Simulation summary

r2SCAN meta-GGA gives Ni₂ZnGa in Fm-3m, no. 225 a net magnetization of 0.00 μB/atom. r2SCAN meta-GGA gives GdWO4Cl in C2/m (remark: the magnetic order is undecided) a net magnetization of 0.00 μB/atom. r2SCAN meta-GGA gives Ca2Pt3Ga in R-3m a net magnetization of 0.00 μB/atom. PBEsol-1/2 predicts that CaMgS₂ in Pmma, no. 51 has an E_g^dir − E_g (PBEsol-1/2) of 0.04 eV. r2SCAN meta-GGA gives Hᵢ in SrPd₂As₂ in I4/mmm, no. 139 a H binding energy (one added atom) of -0.22 eV, a change in cell volume induced by one extra hydrogen atom of 2.6 Å³ and a Δμ_tot of the cell upon incorporation of a single H atom of 0.00 μ_B. r2SCAN meta-GGA gives Ru₅ZnAl₇ in Cmmm, no. 65 a root-mean-square Fermi speed ⟨v_F²⟩^(1/2) of 4.90 10⁵ m/s, a Drude plasma frequency for E ∥ a of 4.37 eV, a plasma energy along the b direction of 2.18 eV and a plasma frequency along the c axis of 4.34 eV. r2SCAN meta-GGA predicts that Ta₂FeOsAl₂ in Cmcm, no. 63 has a ρ_calc of 12.32 g/cm3, an energy relative to competing phases of 48 meV/atom, a cohesion energy of 6.37 eV per atom and a density of states at the Fermi energy of 0.66 per eV per atom. r2SCAN+rVV10 gives the (101) surface of CsAc3SbAsTe2 in P2/m a surface energy per unit area of 0.50 J/m2. r2SCAN, against HSE06's band edges gives Zr_Nb in bismuth orthoniobate (BiNbO₄) in Cc, no. 9 a donor energy level below the bottom of the conduction band of 3.39 eV, a min(E_T − E_V, E_C − E_T) for the deepest defect level of 0.91 eV and a dopant acceptor ionisation energy from the valence-band edge of 0.91 eV. r2SCAN, with faces that a learned potential relaxed and DFT didn't gives scheelite lithium yttrium fluoride a 5 nm particle formation energy from slabs optimized with a machine learning potential rather than DFT of -3.990 eV per atom. DFT (PBEsol) predicts that HgIn₁₄Se₁₄ in R3, no. 146 has a net magnetization of 0.00 μB/atom. r2SCAN meta-GGA gives Hf₂₆O₄₉Se₃ in P1, no. 1 an E_f of -3.63 eV per atom. an estimate of Ce³⁺'s light (r2SCAN+U ΔSCF and a learned potential's force constants, scaled to measurement) predicts that Sr₃Lu(BO₃)₃ in Cmc2₁, no. 36 (remark: in a strongly distorted host) has an estimated Ce³⁺ 5d–4f photoluminescence (PL) energy of 2.70 eV. r2SCAN meta-GGA gives ScHfN in R3m, no. 160 a ρ_calc of 8.62 g/cm3, an energy relative to competing phases of 39 meV/atom, a cohesion energy of 6.49 eV per atom and a density of states at the Fermi energy of 0.35 per eV per atom. HSE06, as a correction to r2SCAN predicts that Li₆Ba₈Mg₂NF₂₃ (011) in Imm2, no. 44 (remark: from the mean of two faces 0.5 eV apart) has an ionisation potential at the HSE06 level of 3.00 eV and an EA (HSE06) of -0.42 eV. HSE06 hybrid DFT gives cubic La2O3 in Ia-3 a computed direct band gap of 5.09 eV and a computed band gap in the presence of spin-orbit coupling of 4.91 eV. When La2O3 (C-form, Ia-3) is measured, the optical gap is 5.6 eV (film, onset of strong absorption, UV absorption edge). r2SCAN meta-GGA predicts that YZrRe₂Os₂ in Cmc2₁, no. 36 has an elastic shear modulus of 74 GPa and a Young's modulus of elasticity of 201 GPa. r2SCAN meta-GGA predicts that Sr₅O₂(AsO₄)₂ (101) in P42₁2, no. 90 (remark: may be polar) has a surface energy per unit area of 0.78 J/m2. r2SCAN meta-GGA gives the (010) surface of Zr6Zn7Al13 in Cmmm a surface energy per unit area of 1.21 J/m2. r2SCAN+rVV10 predicts that the (011) surface plane of palladium disulfide (PdS₂) in C2/c, no. 15 has a surface energy per unit area of 0.85 J/m2. r2SCAN+rVV10 gives BaCuInS3 in Pna21 an E_f of -1.18 eV per atom. r2SCAN meta-GGA gives tantalum(V) oxide (Ta₂O₅) in C2/m, no. 12 a bulk modulus of 141 GPa. r2SCAN meta-GGA predicts that In₅Al₇N₇ (0001) in P3m1, no. 156 has a surface energy per unit area of 0.26 J/m2. r2SCAN meta-GGA gives Li₄Sc₃Zr₇Ir₈Cu₃Sn₆Sb₄ (215) in Pm, no. 6 (remark: may be polar) a surface energy per unit area of 1.60 J/m2.